Task: estimate the ωB97X-D3(BJ) result for the reactant complex of the gas-phase protolysis Rh(acac)(cod) + CH3CH(CH3)OH → Rh(CH3CH(CH3)O)(cod) + Hacac (singlet; Hacac: acetylacetone (enol), acac: acetylacetonate, cod: 1,5-cyclooctadiene).
Answer: scissile Rh–O bond distance 2.05 Å, Mayer bond index of the Rh-O bond that the reaction cleaves 0.68, scissile H–O bond distance 0.97 Å, Mayer bond index of the H-O bond that the reaction cleaves 0.94, separation of the rhodium and oxygen atoms between which the reaction forms a bond 3.91 Å and rhodium-oxygen bond order from Mayer analysis for the bond that the reaction forms 0.00

Task: estimate the ωB97X-D3(BJ) result for the gas-phase ligand exchange Rh(C2H4)2(acac) + Si2H6 → RhH(C2H4)2 + CH3C(O)CHC(CH3)OSiH2SiH3 (acac: acetylacetonate).
Answer: Rh–O bond distance (reacting bond, first reactant) 2.05 Å, Mayer bond order of the reacting Rh-O bond in the first reactant 0.72, Rh partial charge in the first reactant (Hirshfeld scheme) 0.36 e, d(Si–H) of the reacting bond in the second reactant 1.49 Å, MBO(Si–H) for the reacting bond in the second reactant 0.95 and Hirshfeld stockholder charge on the Si atom where the second reactant reacts 0.2 e

Q: What does ωB97X-D3(BJ) give for the transition state of the gas-phase ligand exchange Rh(acac)(cod) + SiH(CH3)3 → RhH(cod) + Si(CH3)3(OC(CH3)(CHC(CH3)(O))) (singlet path; acac: acetylacetonate, cod: 1,5-cyclooctadiene)?
A: The distance between the Rh and O atoms of the bond being broken is 2.11 Å, the Mayer bond index of the breaking Rh···O bond is 0.38, the distance between the Si and H atoms of the bond being broken is 1.62 Å, the Mayer bond index of the breaking Si···H bond is 0.56, the r_Rh–H (forming bond) is 1.67 Å and the Rh–H Mayer bond order (forming bond) is 0.39.